Computed values

| crystal | symmetry | functional | result | lab value |
|---|---|---|---|---|
| LiCrSe2 | Fd-3m | PBE | density 4.86 g/cm³; energy relative to the most stable decomposition products 27 meV per atom; cohesive energy 3.56 eV/atom | - |
| ordered NpSe1.5S0.5 | Pmma, no. 51 | r2SCAN+rVV10 | density 8.46 g/cm³; energy relative to the most stable decomposition products -3 meV per atom; cohesive energy 5.20 eV/atom; total density of states (TDOS) at E_F 0.52 per eV per atom | - |
| Zr-Pd-Au-Zn compound Zr5Pd2Au8Zn5 | I4/mmm, no. 139 | PBE | density 11.93 g/cm³; energy relative to the most stable decomposition products 18 meV per atom; cohesive energy 3.93 eV/atom; total density of states (TDOS) at E_F 0.55 per eV per atom | - |
| zirconium osmium silicide (ZrOsSi) | P-62m, no. 189 | r2SCAN | density 10.75 g/cm³; cohesive energy 7.06 eV/atom; total density of states (TDOS) at E_F 0.443 per eV per atom | - |
| lead aluminum telluride (PbAl2Te4) | I422, no. 97 | r2SCAN+rVV10 | density 5.72 g/cm³; energy relative to the most stable decomposition products 33 meV per atom; cohesive energy 3.44 eV/atom | - |
| VNi3Al2 | P-3m1 | PBE | density 6.38 g/cm³; cohesive energy 4.89 eV/atom; total density of states (TDOS) at E_F 0.71 per eV per atom | - |
| vanadium oxide (V7O12) | P-1, no. 2 | r2SCAN+U | density 4.59 g/cm³ | - |
| rock-salt SnS | Fm-3m, no. 225 | r2SCAN+rVV10 | density 5.19 g/cm³; energy relative to the most stable decomposition products 90 meV per atom; cohesive energy 3.70 eV/atom; total density of states (TDOS) at E_F 0.01 per eV per atom | SnS (Pnma): cohesive energy 682 kJ/mol, or 3.53 eV per atom (heats of formation); SnS (orthorhombic, Pnma): density 5.08 g/cm³ |
| V2OSe2 | I4/mmm, no. 139 | r2SCAN | density 4.77 g/cm³; energy relative to the most stable decomposition products 62 meV per atom; cohesive energy 4.94 eV/atom; total density of states (TDOS) at E_F 0.40 per eV per atom | - |
| Ca3B2O4F4 | C2, no. 5 | r2SCAN+rVV10 | density 3.00 g/cm³; energy relative to the most stable decomposition products 125 meV per atom; cohesive energy 6.09 eV/atom | - |
| LiH5TeO6 | P1 | r2SCAN+rVV10 | density 3.33 g/cm³; energy relative to the most stable decomposition products 43 meV per atom; cohesive energy 3.74 eV/atom | - |
| MoTcO5 | P4/n | r2SCAN+U | density 5.03 g/cm³; energy relative to the most stable decomposition products 67 meV per atom; total density of states (TDOS) at E_F 0.16 per eV per atom | - |
| Lu3AsTe2Cl2 | Cmmm | r2SCAN | density 6.57 g/cm³; energy relative to the most stable decomposition products 47 meV per atom; cohesive energy 4.76 eV/atom | - |
| potassium europium chloride (KEuCl3) | Cmcm, no. 63 | r2SCAN+rVV10 | density 3.49 g/cm³; energy relative to the most stable decomposition products 49 meV per atom; cohesive energy 4.03 eV/atom | - |
| mercury technetium oxide (Hg3Tc2O8) | P-1, no. 2 | r2SCAN+rVV10 | density 6.71 g/cm³; energy relative to the most stable decomposition products 6 meV per atom; cohesive energy 4.09 eV/atom | - |
| ThXeO4F4 | F-43m, no. 216 | r2SCAN+rVV10 | density 2.69 g/cm³; energy relative to the most stable decomposition products 979 meV per atom; cohesive energy 3.42 eV/atom | - |
| Sr-Pb compound SrPb3 | R-3m, no. 166 | r2SCAN | density 9.23 g/cm³; energy relative to the most stable decomposition products 22 meV per atom; cohesive energy 2.99 eV/atom; total density of states (TDOS) at E_F 0.44 per eV per atom | - |
| Fe-Cu compound FeCu | P4/mmm, no. 123 | r2SCAN | density 8.40 g/cm³; energy relative to the most stable decomposition products 130 meV per atom; cohesive energy 4.15 eV/atom; total density of states (TDOS) at E_F 0.54 per eV per atom | - |
| potassium iron cobalt arsenide (KFe2Co2As4) | P2/m, no. 10 | r2SCAN | density 4.60 g/cm³; cohesive energy 3.64 eV/atom; total density of states (TDOS) at E_F 0.245 per eV per atom | - |
| strontium bismuth ruthenium oxide (Sr2BiRuO6) | P2_1/c, no. 14 | r2SCAN | density 6.78 g/cm³; energy relative to the most stable decomposition products 21 meV per atom; cohesive energy 4.96 eV/atom | - |
| Tb-Mg-Pd compound TbMgPd | P-62m, no. 189 | PBE | density 7.29 g/cm³; energy relative to the most stable decomposition products -23 meV per atom; total density of states (TDOS) at E_F 0.85 per eV per atom | - |
| Mn2Ge | P63/mmc | r2SCAN | density 7.00 g/cm³; energy relative to the most stable decomposition products 29 meV per atom; cohesive energy 3.60 eV/atom; total density of states (TDOS) at E_F 0.41 per eV per atom | - |
| sodium molybdenum oxide (NaMo2O4) | P-1, no. 2 | r2SCAN+U | density 4.87 g/cm³; energy relative to the most stable decomposition products 93 meV per atom | - |
| rubidium sodium zinc antimonide (RbNaZn2Sb2) | P-3m1, no. 164 | r2SCAN | density 4.52 g/cm³; energy relative to the most stable decomposition products -3 meV per atom; cohesive energy 2.10 eV/atom | - |